At the TASK level, V_O with 2 added H near the a-HfO2/a-InGaZn4O7 interface (0.9 Å into the amorphous InGaZn4O7 from interface 2) (remark: one site in one model; one charge is only metastable; a nearby site is lower; a lower state of another sort isn't counted; includes a wider rearrangement of the stack; the same calculation in HSE06 missed its lab check) shows a (+2/+1) charge transition level above the a-InGaZn4O7 VBM of 4.35 eV.
At the HSE06 level, O-deficient site (V_O) with added H close to the a-Al2O3/a-InGaZn4O7 interface (0.7 Å into the amorphous Al2O3 from interface 1) (remark: one site in one model; a metastable level; the passivant doesn't stay bonded at the defect; includes a wider rearrangement of the stack; its depth differs with its charge; this method missed its lab check) shows a (+2/+1) charge transition level above the a-InGaZn4O7 VBM of 1.16 eV.